Calculated properties

beta-Ga2O3 [C2/m], Os on Ga's site, in its lowest form at each charge by r2SCAN (remark: the supercell may bias an open shell's anisotropy; not checked against measurements) => gradient of formation energy against tensile biaxial strain, (001) plane, charge +2, p-type limit (E<sub>F</sub> at VBM) -46 meV/%, ∂E<sub>form</sub>/∂ε for [100] uniaxial loading with free lateral relaxation, tensile strain positive, charge +2, Fermi energy at the VBM 14 meV/%
ferroelectric orthorhombic HfO<sub>2</sub>, Si<sub>Hf</sub> center, global-minimum configuration found for each charge state by r2SCAN (remark: the supercell may bias an open shell's anisotropy; not checked against measurements) => gradient of formation energy against tensile biaxial strain, (001) plane, charge -1, p-type limit (E<sub>F</sub> at VBM) -64 meV/%, ∂E<sub>form</sub>/∂ε for [100] uniaxial loading with free lateral relaxation, tensile strain positive, charge -1, Fermi energy at the VBM -1 meV/%
m-O<sub>2</sub>Zr, N<sub>O</sub> center, global-minimum configuration found for each charge state by HSE06 (remark: the supercell may bias an open shell's anisotropy; not checked against measurements) => gradient of formation energy against tensile biaxial strain, (001) plane, charge +4, p-type limit (E<sub>F</sub> at VBM) 37 meV/%, ∂E<sub>form</sub>/∂ε for [100] uniaxial loading with free lateral relaxation, tensile strain positive, charge +4, Fermi energy at the VBM 15 meV/%
theta-Al<sub>2</sub>O<sub>3</sub>, F<sub>O</sub>–N<sub>O</sub> complex, global-minimum configuration found for each charge state by DD-r2SCAN (remark: the supercell may bias an open shell's anisotropy; not checked against measurements) => gradient of formation energy against tensile biaxial strain, (001) plane, charge +1, p-type limit (E<sub>F</sub> at VBM) -118 meV/%, ∂E<sub>form</sub>/∂ε for [100] uniaxial loading with free lateral relaxation, tensile strain positive, charge +1, Fermi energy at the VBM -20 meV/%
sinoite (N<sub>2</sub>OSi<sub>2</sub>), Fe<sub>Si</sub> center, global-minimum configuration found for each charge state by r2SCAN (remark: the supercell may bias an open shell's anisotropy; not checked against measurements) => slope of the defect formation energy versus biaxial strain in the (001) plane (tensile positive) for charge state 0 -91 meV/%, ∂E<sub>form</sub>/∂ε for [100] uniaxial loading with free lateral relaxation, tensile strain positive, charge 0 -36 meV/%
MgO [Fm-3m], N<sub>O</sub>–Vac<sub>Mg</sub> complex, global-minimum configuration found for each charge state by r2SCAN (remark: the supercell may bias an open shell's anisotropy; not checked against measurements) => minimum dE_f/dε over defect orientations for biaxial tensile strain in the (001) plane, q = -2, E<sub>F</sub> at the VBM -125 meV/%, maximum dE_f/dε over defect orientations for biaxial tensile strain in the (001) plane, q = -2, E<sub>F</sub> at the VBM -87 meV/%, minimum ∂E<sub>form</sub>/∂ε over orientations, uniaxial tension along [110] with lateral relaxation, charge state -2, Fermi level at E<sub>v</sub> -59 meV/%, max ∂E<sub>form</sub>/∂ε for [110] uniaxial stress, tension positive, maximum taken over orientations, charge state q = -2, ε<sub>F</sub> = VBM -42 meV/%
GaInO<sub>4</sub>Zn [P2/m], Al<sub>Zn</sub>–Vac<sub>In</sub> complex, no cation disorder, lowest-energy defect geometry at each charge by HSE06 (remark: the supercell may bias an open shell's anisotropy; not checked against measurements) => gradient of formation energy against tensile biaxial strain, (001) plane, charge -1, p-type limit (E<sub>F</sub> at VBM) 79 meV/%, ∂E<sub>form</sub>/∂ε for [100] uniaxial loading with free lateral relaxation, tensile strain positive, charge -1, Fermi energy at the VBM 52 meV/%
α-quartz O<sub>2</sub>Si [P3<sub>2</sub>21], Nb<sub>Si</sub> center, global-minimum configuration found for each charge state by HSE06 (remark: the supercell may bias an open shell's anisotropy; not checked against measurements) => gradient of formation energy against tensile biaxial strain, (001) plane, charge -1, p-type limit (E<sub>F</sub> at VBM) -81 meV/%, minimum ∂E<sub>form</sub>/∂ε over orientations, uniaxial tension along [100] with lateral relaxation, charge state -1, Fermi level at E<sub>v</sub> -54 meV/%, max ∂E<sub>form</sub>/∂ε for [100] uniaxial stress, tension positive, maximum taken over orientations, charge state q = -1, ε<sub>F</sub> = VBM -9 meV/%
cubic O<sub>3</sub>Y<sub>2</sub> [Ia-3], O<sub>i</sub>–O<sub>i</sub> complex, global-minimum configuration found for each charge state by r2SCAN (remark: the supercell may bias an open shell's anisotropy; not checked against measurements) => minimum dE_f/dε over defect orientations for biaxial tensile strain in the (001) plane, q = +1, E<sub>F</sub> at the VBM -203 meV/%, maximum dE_f/dε over defect orientations for biaxial tensile strain in the (001) plane, q = +1, E<sub>F</sub> at the VBM -119 meV/%, minimum ∂E<sub>form</sub>/∂ε over orientations, uniaxial tension along [110] with lateral relaxation, charge state +1, Fermi level at E<sub>v</sub> -144 meV/%, max ∂E<sub>form</sub>/∂ε for [110] uniaxial stress, tension positive, maximum taken over orientations, charge state q = +1, ε<sub>F</sub> = VBM -6 meV/%
beta-Si3N4 [P63/m], Nb on Si's site, in its lowest form at each charge by DD-r2SCAN (remark: the supercell may bias an open shell's anisotropy; not checked against measurements) => slope of the defect formation energy versus biaxial strain in the (001) plane (tensile positive) for charge state 0 -204 meV/%, dE_f/dε for uniaxial stress ∥ [100] (ε > 0 in tension, q = 0, min. over orientations) -111 meV/%, strain derivative of the defect formation energy for uniaxial stress along [100] (tensile strain positive), charge state 0, maximum over defect orientations -12 meV/%
HfO<sub>4</sub>Zr [Pc], Cr<sub>Hf</sub> center, alloy with ordered site occupancies, energetically preferred defect structure taken separately for each charge by r2SCAN (remark: the supercell may bias an open shell's anisotropy; not checked against measurements) => gradient of formation energy against tensile biaxial strain, (001) plane, charge -1, p-type limit (E<sub>F</sub> at VBM) 31 meV/%, ∂E<sub>form</sub>/∂ε for [100] uniaxial loading with free lateral relaxation, tensile strain positive, charge -1, Fermi energy at the VBM 13 meV/%